Computed values

| formula | case | theory | remark | ⟨d⟩ of the stretching bonds [Å] | longitudinal Cartesian force constant between the bonded atoms [eV/Å²] |
|---|---|---|---|---|---|
| hydroxylated (101) face of α-cristobalite SiO2 with 4.9 OH nm⁻² present as single silanols | band of the O-H stretch of OH bonded to Si (one mode per cell) at the reacting site after the step Ta-O-H* + HfCl4 → Ta-O-HfCl3* + HCl (earlier: TaCl5 binds at O-H and loses Cl as HCl, then H2O replaces the grafted group's Cl with OH, releasing HCl (four times)), supercell cross-section 1.6 nm² | r²SCAN+rVV10 | the product may have lower forms | 0.963 | 49.8 |